Calculations on an iridium monosilicide/cadmium sulfide (10-10) Schottky junction with r2SCAN with HSE06 band edges (remark: this method failed a lab check: a barrier's change between two contacts on one III–V crystal; this method failed a lab check: a barrier's change between two nitrides or other such compounds on Si or Ge) yield an electron barrier of 0.463 eV and a hole barrier of 1.70 eV.
Calculations on a calcium/boron arsenide (110) Schottky junction with r2SCAN with HSE06 band edges (remark: this method failed a lab check: a barrier's change between two contacts on one III–V crystal; this method failed a lab check: a barrier's change between two nitrides or other such compounds on Si or Ge) yield an electron barrier of 1.28 eV and a hole barrier of 0.484 eV.
With r2SCAN+rVV10 with HSE06 band edges, we obtain for a zirconium nitride (100)/AlGaN2(010) [wurtzite (10-10)] Schottky contact (remark: this method failed a lab check: a barrier's change between two metals on one substrate) an electron barrier of 1.84 eV and a hole barrier of 2.55 eV.
Calculations on monolayer ZrSe2 on Td-WTe2 with r2SCAN+rVV10 with HSE06 band edges (remark: this method failed a lab check: a barrier's change between two contacts, against spectra) yield an electron barrier of 0.223 eV and a hole barrier of 0.819 eV.
Calculations on Pd(111) on NaCl(001) (rock salt structure) with r2SCAN+rVV10 with HSE06 band edges yield an electron barrier of 3.23 eV.
Calculations on cobalt(0001) deposited on yttrium disilicate (110) with r2SCAN+rVV10 with HSE06 band edges yield an electron barrier of 2.50 eV.
With r2SCAN+rVV10 with HSE06 band edges, we obtain for a protactinium(101)/SrCaSi(001) Schottky contact (remark: this method failed a lab check: a barrier's change between two metals on one substrate) an electron barrier of 0.133 eV and a hole barrier of 0.709 eV.
With r2SCAN+rVV10 with HSE06 band edges, we obtain for Fm-3m TiN(100) on P-31m BaSb2O6(11-20) (remark: this method failed a lab check: a barrier's change between two metals on one substrate) an electron barrier of 1.21 eV and a hole barrier of 3.65 eV.
With r2SCAN+rVV10 with HSE06 band edges, we obtain for a protactinium(110)/lanthanum borate (011) Schottky contact (remark: this method failed a lab check: a barrier's change between two metals on one substrate) an electron barrier of 1.58 eV and a hole barrier of 5.15 eV.
Calculations on an iron carbide (011)/MgAs4(100) Schottky contact with r2SCAN+rVV10 with HSE06 band edges (remark: this method failed a lab check: a barrier's change between two metals on one substrate) yield an electron barrier of 0.954 eV and a hole barrier of 0.448 eV.
With r2SCAN+rVV10 with HSE06 band edges, we obtain for a Ta2AlC(0001)/barium calcium tungstate (101) Schottky contact (remark: this method failed a lab check: a barrier's change between two metals on one substrate) an electron barrier of 1.11 eV and a hole barrier of 3.14 eV.
Calculations on nickel(111) deposited on tetragonal zirconia-type hafnium oxide (001) with r2SCAN+rVV10 with HSE06 band edges yield an electron barrier of 2.00 eV. When Ni on HfO2 is measured, the Schottky barrier for electrons is 3.4 eV (ALD film on (100) Si, internal photoemission).
With r2SCAN+rVV10 with HSE06 band edges, we obtain for a trinickel phosphide (100)/lithium orthotantalate (001) Schottky contact, lattice match 2 (remark: this method failed a lab check: a barrier's change between two metals on one substrate) an electron barrier of 2.36 eV and a hole barrier of 3.80 eV.
With r2SCAN+rVV10 with HSE06 band edges, we obtain for a dinickel silicide (001)/strontium hydride bromide (001) Schottky contact (remark: this method failed a lab check: a barrier's change between two metals on one substrate) an electron barrier of 1.84 eV and a hole barrier of 2.94 eV.
Calculations on P21/m MoTe2(001) on I41/amd CaCrO4(100) with r2SCAN+rVV10 with HSE06 band edges (remark: this method failed a lab check: a barrier's change between two metals on one substrate) yield an electron barrier of 0.321 eV and a hole barrier of 3.24 eV.
With r2SCAN+rVV10 with HSE06 band edges, we obtain for iridium oxide (110)/1L MoSSe (Se side down) (remark: this method failed a lab check: a barrier's change between two contacts, against spectra) an electron barrier of 1.78 eV and a hole barrier of 0.168 eV.
Calculations on a thorium(100)/sodium arsenide (0001) Schottky contact with r2SCAN+rVV10 with HSE06 band edges (remark: this method failed a lab check: a barrier's change between two metals on one substrate) yield an electron barrier of -0.498 eV and a hole barrier of 1.21 eV.
With r2SCAN+rVV10 with HSE06 band edges, we obtain for a copper(100)/Sr3P4(110) Schottky contact (remark: this method failed a lab check: a barrier's change between two metals on one substrate) an electron barrier of 0.640 eV and a hole barrier of 0.860 eV.
Calculations on a Nb3B2(111)/barium germanate (001) Schottky contact with r2SCAN+rVV10 with HSE06 band edges (remark: this method failed a lab check: a barrier's change between two metals on one substrate) yield an electron barrier of 1.53 eV and a hole barrier of 3.98 eV.
With r2SCAN+rVV10 with HSE06 band edges, we obtain for an indium(101)/neodymium orthoborate (011) Schottky contact, lattice match 3 (remark: this method failed a lab check: a barrier's change between two metals on one substrate; 4f levels left out) an electron barrier of 2.78 eV and a hole barrier of 3.65 eV.
With r2SCAN+rVV10 with HSE06 band edges, we obtain for a hafnium diboride (10-11)/SrMg2As2(0001) Schottky contact, lattice match 2 (remark: this method failed a lab check: a barrier's change between two metals on one substrate) an electron barrier of 0.574 eV and a hole barrier of 1.28 eV.
Calculations on Au(001) on GaPO4(01−12) (berlinite structure) with r2SCAN+rVV10 with HSE06 band edges yield an electron barrier of 2.59 eV.
With r2SCAN with HSE06 band edges, we obtain for Cu on InGaP2(001) (remark: this method failed a lab check: a barrier's change between two contacts on one III–V crystal; this method failed a lab check: a barrier's change between two nitrides or other such compounds on Si or Ge) an electron barrier of 0.883 eV and a hole barrier of 0.851 eV.
Calculations on Ni3Ge on Ge(001) with r2SCAN with HSE06 band edges yield an electron barrier of 0.731 eV and a hole barrier of -0.0788 eV.